DFT results

1. Co (cobalt metal) [#225], solute element Cu at the (111)-oriented free surface, unreconstructed vicinal (332), close-packed B-type steps (triangular microfacet), terrace width 11.3 Å, one Cu per 7.3 Å of step length, Cu adatom at an hcp terrace site: PBEsol magnetic moment on the Cu atom 0.1 μB